PBE run on ScIrAs in F-43m finished: volume = 19.1 Å³ per atom
r2SCAN run on F2 Mg3 Nb6 O9 in P-3m1, #164 finished: volume = 12.1 Å³ per atom
r2SCAN run on Ba5 H2 Pd3 in C2/m, #12 finished: volume = 31.1 Å³ per atom
r2SCAN+rVV10 run on 1T-GeTe2 in P-3m1 finished: volume = 28.4 Å³ per atom
r2SCAN run on Al4 Gd1 in Imma, #74 finished: volume = 19.0 Å³ per atom
optB86b-vdW run on As4 Ba1 O6 Te1 in P6/mmm, #191 finished: volume = 17.0 Å³ per atom
r2SCAN+rVV10 run on Hf1 Pa1 Tc2 in Fm-3m, #225 finished: volume = 18.5 Å³ per atom
r2SCAN+rVV10 run on Cl5 Mg4 P1 in C2/m, #12 finished: volume = 21.0 Å³ per atom